Computed values

Calculations on a complex of Cu at an interstitial site and a La dopant on a Hf site (Cuᵢ–La_Hf) in baddeleyite-type HfO₂ (charge +1, spin 1/2, about C1 symmetry, nucleus: Cu with 4 O at 1.91 to 1.92 Å and 2 Hf at 2.56 Å, part of the defect and with the most spin) with DFT-HSE06 (remark: transition-metal guests' couplings missed their lab check; much of the isotropic part may be the PAW potential's error; the orbital term is left out, and may be large) yield a copper-63 isotropic hyperfine parameter of -377 MHz.
Calculations on the band of the Si-O stretch of OH bonded to Si (mixed with the bend of OH bonded to Si; motion of the slab's own bonds; the higher in wavenumber of 2 such; one mode per cell) at the reacting site after the step O-H* + Si(nPr)Cl3 → O-Si(nPr)Cl2* + HCl on SiO₂ (amorphous, surface OH: 4.1 nm⁻²) (supercell cross-section 1.5 nm²) with rev-vdW-DF2 (remark: one small patch, and a learned potential made the glass; the product may have lower forms) yield a d_avg of the bonds involved in the stretching mode of 1.641 Å.
Calculations on a N dopant on an O site (NO) in zircon-type ZrSiO₄ (M_tot = 1 μ_B at q = +4, M_tot = 2 μ_B at q = +3) with DD-r²SCAN (remark: it has rearranged away from the named sites; the same atoms are lower as another defect; one charge is never the lowest (negative U); one vibration describes it poorly; from an extrapolated curve; such barriers missed their lab check, and real ones can be far lower) yield a classical hole capture barrier at charge +3 from the configuration coordinate diagram of 0.46 eV.
Calculations on a complex of antisite Si on the N sublattice and a C dopant on a N site (SiN–CN) in β-Si₃N₄ (lowest-energy configuration for each charge state) with DFT-HSE06 (remark: the pair may not be bound; not checked against measurements) yield a V_rel (q = -2, EF = VBM) of 15.7 Å3, a relaxation volume for q = -2, EF at the CBM of 11.2 Å3, a slope of defect formation energy vs. (001) biaxial tensile strain, charge state -2, Fermi level at VBM of -312 meV/%, a dE_f/dε for uniaxial stress ∥ [100] (ε > 0 in tension, q = -2, EF = E_VBM, min. over orientations) of -252 meV/% and an upper limit over orientations of the formation energy vs. tensile strain slope, uniaxial stress along [100], charge -2, Fermi energy at the valence band edge of 138 meV/%.